First-principles data

compound & case & method & remark & decadic logarithm of the forward rate coefficient in s⁻¹ at 200 °C & decadic logarithm of the forward rate coefficient in s⁻¹ at 300 °C & decadic logarithm of the forward rate coefficient in s⁻¹ at 400 °C & log10 of the reverse reaction rate per site in s⁻¹ at unit coverages and 300 °C \\
\hline
reaction AlH(acac)* → Al(acac)* + H* on Al-terminated RuAl(100) & acac: acetylacetonate & harmonic transition-state theory on r2SCAN+rVV10//rev-vdW-DF2 & the same calculation in rev-vdW-DF2 missed its lab check on barriers & -2.4 & 0.4 & 2.4 & 8.9 \\